formula; case; functional; remark; per-cell gain in infrared absorption intensity, given as that of one equally tall line [km/mol]
amorphous SiO2 with 4.1 OH/nm²; gain peak (mostly the O-H stretch of OH bonded to Si) in the infrared difference spectrum (after less before, reacting groups only, field normal to the surface, 20 cm-1 line width) of the step O-H* + O-HfCl3* → (O)2HfCl2* + HCl (earlier: HfCl4 binds at O-H and loses Cl as HCl), 1.5 nm² supercell; r2SCAN+rVV10; "not checked against measurements; one small patch, and a learned potential made the glass; the product may have lower forms"; 33
hydroxylated (-111)-oriented monoclinic ZrO2 surface with 4.5 × 10¹⁴ bridging OH/cm²; gain peak (mostly the O-H stretch of weakly hydrogen-bonded OH bonded to two Zr) in the infrared difference spectrum (after less before, reacting groups only, field normal to the surface, 20 cm-1 line width) of the step O-H* + MoO2Cl2 → O-MoO2Cl* + HCl, 1.3 nm² supercell; r2SCAN+rVV10; "not checked against measurements; the product may have lower forms"; 18
(2×1) reconstruction of clean Si(001); gain peak (mostly the Ge-H stretch of GeH bonded to three Si) in the infrared difference spectrum (after less before, reacting groups only, field normal to the surface, 20 cm-1 line width) of the step SiH3CH3(g) → SiH2CH3* + H* (at neighbouring atoms of two dimers in one row (bare Ge and bare Ge)), 2.4 nm² supercell; r2SCAN+rVV10; "not checked against measurements; this method's intensities are noisy on Si and Ge, and weak ones by twofold or more; the product may have lower forms"; 19
hydroxylated (001)-oriented monoclinic HfO2 surface with 7.6 × 10¹⁴ bridging OH/cm²; "gain peak (mostly the O-H stretch of hydrogen-bonded OH bonded to two Hf; the higher in wavenumber of 2 such) in the infrared difference spectrum (after less before, reacting groups only, field normal to the surface, 20 cm-1 line width) of the step O-H* + SiMe3(NMe2) → O-SiMe3* + HNMe2, 1.1 nm² supercell"; r2SCAN+rVV10; "not checked against measurements; the product may have lower forms"; 1.7
β-phase Si3N4 (0001) surface with areal densities of 6.0 NH2/nm² and 6.0 NH/nm²; gain peak (mostly the less bonded N-H stretch of hydrogen-bonded NH2 bonded to Si) in the infrared difference spectrum (after less before, reacting groups only, field normal to the surface, 20 cm-1 line width) of the step N-H* + Hf(NMe2)4 → N-Hf(NMe2)3* + HNMe2, 1.5 nm² supercell; r2SCAN+rVV10; "not checked against measurements; the product may have lower forms"; 17
hydroxylated α-Al2O3(0001), with 15.3 bridging OH per nm²; gain peak (mostly the O-H stretch of hydrogen-bonded OH bonded to two Al) in the infrared difference spectrum (after less before, reacting groups only, field normal to the surface, 20 cm-1 line width) of the step O-H* + SiMe3(NMe2) → O-SiMe3* + HNMe2, 1.4 nm² cell; r2SCAN+rVV10; "not checked against measurements; the product may have lower forms"; 1.1
H–Ge(100)(2×1) with one Ge–H bond per dimer atom; "gain peak (mostly the rock of CH3 bonded to N; the 3rd highest in wavenumber of 3 such) in the infrared difference spectrum (after less before, reacting groups only, field normal to the surface, 20 cm-1 line width) of the step Ge-H* + Hf(NMe2)4 → Ge-Hf(NMe2)3* + HNMe2, 1.3 nm² supercell"; r2SCAN+rVV10; "not checked against measurements; this method's intensities are noisy on Si and Ge, and weak ones by twofold or more; the product may have lower forms"; 4.9